Crystal & Space group & System & Functional & Calculated electronic band gap [eV] \\
\hline
trigonal YCuSe2 & #156 & - & HSE06 & 2.0 \\
trigonal Mg2SnF6 & #162 & - & HSE06 & 5.5 \\
hexagonal NiAl2 & #189 & - & r²SCAN & 0.0 \\
rhombohedral HfSnF6 & #148 & - & r²SCAN & 5.0 \\
tetragonal AgAl2SbSe2 & #119 & - & HSE06 & 1.1 \\
trigonal Cs20P6TeCl14 & #147 & - & r²SCAN & 1.1 \\
monoclinic LaMo2O6 & #12 & - & r2SCAN+U & 1.1 \\
monoclinic H6B8O15 & #7 & - & r2SCAN+rVV10 & 8.2 \\
rhombohedral RuPoBr6 & #148 & - & r2SCAN+rVV10 & 0.6 \\
orthorhombic Si2O3S & #63 & - & r2SCAN+rVV10 & 5.0 \\
Ti2Ge2O5 & P2221 & - & r2SCAN+U & 0.0 \\
orthorhombic Cs2V2Te2S & #65 & - & HSE06 & 1.9 \\
ScAlSiO5 & P21/c & - & r²SCAN & 5.5 \\
KTiS2 & R-3m & - & HSE06 & 1.9 \\
triclinic Fe9Ti3O16 & #1 & - & r2SCAN+U & 1.1 \\
tetragonal Au2TaTe4 & #121 & - & r2SCAN+rVV10 & 0.0 \\
gamma′-Fe3PtN & - & - & r²SCAN & 0.0 \\
orthorhombic Hf6CrMn3Ga2N2 & #46 & - & r²SCAN & 0.0 \\
orthorhombic SrMg2O3 & #36 & - & r²SCAN & 4.0 \\
tetragonal Y2Zn2Se5 & #119 & - & r2SCAN+rVV10 & 0.0 \\
triclinic Si2S5 & #1 & - & r2SCAN+rVV10 & 3.0 \\
orthorhombic Pt3InAs5 & #19 & - & r2SCAN+rVV10 & 0.0 \\
rhombohedral Sr3MgAs2F4 & #160 & - & HSE06 & 0.0 \\
orthorhombic ThTi6N2 & #18 & spin-unpolarized & r²SCAN & 0.0 \\